When the (101) surface plane of AgTi$_2$ [#139] (5.6 Å slab) is calculated with HSE06, the vacuum work function is 3.41 eV.

When the (100) surface plane of CdNa$_2$Se$_4$Si [#121] (11.2 Å slab) is calculated with vdW-DF3-opt2 (remark: doubtful: it includes the strain energy of another functional's geometry), the surface energy is 0.33 J/m2.